Q: What does PBEsol on HSE06 geometries give for the vacancy-Sn pair (V<sub>C</sub>–Sn<sub>C</sub>) in cubic diamond (carbon) (charge +1, spin 1/2, about C2h symmetry, nucleus: C with 3 C at 1.51 Å and 1 Sn at 2.09 Å, with the most spin, mean of 2 alike) (remark: not a gapped ground state in this method)?
A: The isotropic ¹³C hyperfine coupling constant is 45.5 MHz, the anisotropic ¹³C HFC A<sub>aniso</sub> (A∥ = A<sub>iso</sub> + 2A_aniso) is 20.2 MHz and the integrated spin magnetization in the atom's Voronoi volume is 0.171 electrons.

Task: estimate the DD-PBE0 on HSE06 geometries result for the C-C pair (C<sub>Si</sub>–C<sub>Si</sub>) in 3C-silicon carbide (F-43m, cubic) (3C polytype, charge +1, spin 1/2, about Cs symmetry, nucleus: C with 1 C at 1.57 Å and 2 Si at 1.90 Å, with the most spin).
Answer: isotropic ¹³C hyperfine coupling constant 90.4 MHz, anisotropic ¹³C HFC A<sub>aniso</sub> (A∥ = A<sub>iso</sub> + 2A_aniso) 60.4 MHz and integrated spin magnetization in the atom's Voronoi volume 0.654 electrons